| Compound | Symmetry | Case | Theory | Maximum n-type thermoelectric figure of merit at 300 K using the computed κL |
|---|---|---|---|---|
| chalcopyrite-type zinc germanium phosphide | - | - | derived from AMSET without the carriers' screening of phonons (r2SCAN's bands fitted to HSE06's, with spin-orbit coupling), and from the phonons' Boltzmann equation (r2SCAN) | 0.0229 |
| Al2TeSe4 | I4/m, #87 | - | derived from AMSET without the carriers' screening of phonons (r2SCAN's bands fitted to HSE06's, with spin-orbit coupling), and from the phonons' Boltzmann equation (r2SCAN+rVV10) | 0.0393 |
| Be4Te3Se | P-43m | temperature: 300, bands: hse06, carriers: electrons, doping: 19 | derived from AMSET without the carriers' screening of phonons (r2SCAN's bands fitted to HSE06's, with spin-orbit coupling), and from the phonons' Boltzmann equation (r2SCAN+rVV10) | 0.01 |
| SiSe (silicon monoselenide) | Pnma, #62 | - | derived from AMSET without the carriers' screening of phonons (r2SCAN's bands fitted to HSE06's, with spin-orbit coupling), and from the phonons' Boltzmann equation (r2SCAN+D4) | 0.151 |
| CuAlTe2 (copper aluminum ditelluride) | I-42d, #122 | - | derived from AMSET without the carriers' screening of phonons (r2SCAN's bands fitted to HSE06's, with spin-orbit coupling), and from the phonons' Boltzmann equation (r2SCAN) | 0.0845 |
| GaCdSbTe | Pmn21, #31 | temperature: 300, bands: hse06, carriers: electrons, doping: 19 | derived from AMSET without the carriers' screening of phonons (r2SCAN's bands fitted to HSE06's, with spin-orbit coupling), and from the phonons' Boltzmann equation (r2SCAN+rVV10) | 0.0339 |
| Cd3Se2S | Cc | - | derived from AMSET without the carriers' screening of phonons (r2SCAN's bands fitted to HSE06's, with spin-orbit coupling), and from the phonons' Boltzmann equation (r2SCAN+rVV10) | 0.0149 |
| stannite CdCu2SiTe4 | I-42m, #121 | - | derived from AMSET without the carriers' screening of phonons (r2SCAN's bands fitted to HSE06's, with spin-orbit coupling), and from the phonons' Boltzmann equation (r2SCAN+rVV10) | 0.092 |
| Zn2Si2SbAs3 | C2, #5 | - | derived from AMSET without the carriers' screening of phonons (r2SCAN's bands fitted to HSE06's, with spin-orbit coupling), and from the phonons' Boltzmann equation (r2SCAN) | 0.0198 |
| Ga4TeSe3 | P63mc, #186 | - | derived from AMSET without the carriers' screening of phonons (r2SCAN's bands fitted to HSE06's, with spin-orbit coupling), and from the phonons' Boltzmann equation (r2SCAN+rVV10) | 0.015 |
| silver magnesium indium telluride AgMg2InTe4 | I-42m, #121 | - | derived from AMSET without the carriers' screening of phonons (r2SCAN's bands fitted to HSE06's, with spin-orbit coupling), and from the phonons' Boltzmann equation (r2SCAN+rVV10) | 0.0376 |
| Bi2In4Se9 | P-3c1 | - | derived from AMSET without the carriers' screening of phonons (r2SCAN's bands fitted to HSE06's, with spin-orbit coupling), and from the phonons' Boltzmann equation (r2SCAN) | 0.087 |
| CsLaZnTe3 | Cmcm | - | derived from AMSET without the carriers' screening of phonons (r2SCAN's bands fitted to HSE06's, with spin-orbit coupling), and from the phonons' Boltzmann equation (r2SCAN+rVV10) | 0.109 |